DFT results

At the rSCAN level, Ga2PbBr6 in R3 (remark: doubtful: it includes the strain energy of another functional's geometry) shows a ΔHf of -1.1 eV per atom.
According to DFT-PBEsol, As2 Au6 O6 S1 Se1 in R3 has a ΔHf of -0.3 eV per atom.
According to PET-OMat-S (machine-learned potential), tungsten vanadium carbide (WVC₂) in P6̄ has a ΔHf of 0.0 eV per atom.
According to r2SCAN+rVV10, Mo1 S2 Se2 Sn1 in Pm has a ΔHf of -0.5 eV per atom.
At the rMS-RPBEl level, TaNbW3 in I4mm (remark: doubtful: it includes the strain energy of another functional's geometry) shows a ΔHf of -0.1 eV per atom.
At the MS-B86bl level, ordered Sn₀.₅Si₀.₅As in I4̄2d shows a ΔHf of 0.1 eV per atom.
At the DFT-r2SCAN level, ordered Sn₀.₅Si₀.₅HfO₄ in C2/m shows a ΔHf of -3.0 eV per atom.
According to HSE06+D3(BJ), BaGa2H6 in R3m has a ΔHf of -0.1 eV per atom.